crystal & case & method & nearest-neighbor distance from the molecule's H to inhibitor C [Å] & vertical distance of the precursor's Ru above the undisturbed layer's highest heavy atom [Å] & Bader charge of the adsorbate [e] \\
\hline
bare Ru(0001) & tricarbonyl(1,3-cyclohexadiene)ruthenium adsorbed on a full inhibitor layer of acetylacetone (enol) (bound by Hacac → C5H7O2* + ½ H2; 2.5 per nm²), 1.57 nm² cell & r2SCAN+rVV10 & 2.53 & 0.7 & -0.02 \\
pristine Cu(111) & tricarbonyl(trimethylenemethane)ruthenium adsorbed on a full inhibitor layer of methanethiol (bound by MeSH → CH3S* + ½ H2; 6.1 per nm²), less one molecule per cell,, 1.48 nm² supercell & r2SCAN+rVV10 & 2.67 & 2.4 & -0.03 \\